formula & symmetry & functional & remark & net spin moment [Bohr magnetons per atom] \\
\hline
Zr2I3Br3 & P-62m & r2SCAN+D4 & - & 0.00 \\
Rh3InPbS2 & No. 166 & DFT-r2SCAN & - & 0.00 \\
La2FeGaO6 & No. 148 & DFT-r2SCAN & - & 0.00 \\
VNi8 & I4/mmm & DFT-PBE & - & 0.18 \\
MgZr2Ni2 & No. 127 & DFT-r2SCAN & - & 0.00 \\
Ce2UO6 & No. 71 & r2SCAN+U & the magnetic order is undecided & 0.22 \\
RbFeTi2O6 & No. 71 & DFT-r2SCAN & - & 0.00 \\
LaYSe2 & No. 166 & DFT-r2SCAN & - & 0.00 \\
sodium tetrachlorobismuthate & No. 88 & r2SCAN+rVV10 & - & 0.00 \\
K2LiCuS2 & P-4m2 & DFT-r2SCAN & - & 0.00 \\
CdGa2S4 & P-3m1 & DFT-r2SCAN & - & 0.00 \\
Li3Fe3Te2O12 & P2 & DFT-r2SCAN & - & 0.25 \\